GGA-PBEsol run on NbCoTe2, 2D sheet, under an in-plane biaxial strain of -2% finished: lowest optical-branch frequency at the BZ center (negative for an imaginary mode) = 50.81 cm^-1
MACE-MPA-0+D3(BJ) (machine-learned potential) run on monoclinic In2Hf2O7 (No. 12) finished: lowest optical-branch frequency at the BZ center (negative for an imaginary mode) = 35.68 cm^-1
GGA-PBEsol run on tetragonal NaAuSe (No. 129) finished: lowest optical-branch frequency at the BZ center (negative for an imaginary mode) = -86.73 cm^-1
MACE-MPA-0 (machine-learned potential) run on trigonal SrMgCuP2 (No. 156) finished: lowest optical-branch frequency at the BZ center (negative for an imaginary mode) = 89.43 cm^-1
GGA-PBE run on Ta2Nb3N5 (P-6m2), -2.25% biaxial strain in the (0001) plane finished: lowest optical-branch frequency at the BZ center (negative for an imaginary mode) = 93.69 cm^-1
r2SCAN meta-GGA run on monoclinic MgZnO2 (No. 12), +3% uniaxial deformation along [010] finished: lowest optical-branch frequency at the BZ center (negative for an imaginary mode) = 119.8 cm^-1, average high-frequency dielectric constant = 3.854, orientationally averaged refractive index in the long-wavelength limit = 1.963
MACE-MPA-0 (machine-learned potential) run on trigonal Ti3V3Al2C4 (No. 156) finished: lowest optical-branch frequency at the BZ center (negative for an imaginary mode) = 77.12 cm^-1
MACE-MPA-0 (machine-learned potential) run on cubic La2CoZrO6 (No. 225) (remark: not the ground state) finished: lowest optical-branch frequency at the BZ center (negative for an imaginary mode) = -250.3 cm^-1
optB88-vdW run on matlockite-type bismuth oxide bromide, +1.5% uniaxial deformation along [100] finished: lowest optical-branch frequency at the BZ center (negative for an imaginary mode) = 49.47 cm^-1
GGA-PBE run on cubic SiTi (No. 225), -0.5% isotropic strain within the (001) plane finished: lowest optical-branch frequency at the BZ center (negative for an imaginary mode) = 391.4 cm^-1
PET-MAD-S 1.6 (machine-learned potential) run on tetragonal NaBr2Cl (No. 123) finished: lowest optical-branch frequency at the BZ center (negative for an imaginary mode) = 22.88 cm^-1
PET-OMat-S (machine-learned potential) run on trigonal InGaPAs (No. 156), -1% uniaxial deformation along [0001] finished: lowest optical-branch frequency at the BZ center (negative for an imaginary mode) = 48.80 cm^-1